Simulation summary

Crystal, Symmetry, Case, Method, Result
orthorhombic In2Ga4PAs5, Pmm2, -, DFT-PBEsol, cell parameter a 4.076 Å; b 12.22 Å; unit-cell parameter c 5.766 Å
tetragonal palladium cobalt silicide (PdCoSi4), P4/mmm, "iron substituting for palladium, 1-in-4 replacement", DFT-PBEsol, cell parameter a 3.794 Å; unit-cell parameter c 5.674 Å; mean distance between the dopant and its 8 nearest neighbours 2.336 Å; ΔV/V (per-atom volumes) -2.581 %